## ordered Sn0.25Ge0.75 [R3m], (0001) in-plane biaxial strain of +0.5%
HSE06 results
calculated energy band gap: 0.00 eV

## SrGeAs2O8 [C2/m], using the SrGeP2O8 cell parameters
r²SCAN+D3(BJ)-ATM results
calculated energy band gap: 4.01 eV

## Sc2GaP [R-3m]
PBEsol results
formation energy per atom: -0.99 eV atom⁻¹

## ordered In0.25Ga0.75P [P3m1], using the InGa3As4 cell parameters
HSE12 results
calculated lowest direct band-gap energy E_dir: 1.515 eV

## Ta2PtAl3 [R-3m]
PET-MAD-S 1.6 (machine-learned potential) results
formation energy per atom: -0.67 eV atom⁻¹

## Mg2La2Ag3AuIn2 [C2]
HSE06 results
remark: doubtful
density of states within about 0.2 eV of the Fermi energy: 0.496 states/eV per atom

## Ti3GaC [Pm-3m]
PBEsol results
remark: without LO-TO splitting
maximum zone-center phonon frequency (no LO-TO splitting): 722 cm^-1

## ordered CaCuP0.5As0.5 [P-6m2]
HSE06 results
calculated energy band gap: 0.59 eV

## Zr2AuCu [P4/mmm]
PBEsol results
mass per unit volume: 10.17 g/cm^3
mean nearest-neighbour distance: 2.840 angstrom
cell length a: 3.335 angstrom
c lattice constant: 6.503 angstrom
⟨d_NN⟩ (Cu site, 12-fold coordination): 2.974 angstrom

## Sc2GaAlN4 [P2/m], +2% uniaxial strain along [100], other dimensions held
r²SCAN results
calculated energy band gap: 1.57 eV

## ZnSnAsSb [Cc]
HSE06 results
volume: 28.5 Å3/atom

## InLiSn [F-43m]
PBEsol results
formation energy per atom: -0.15 eV atom⁻¹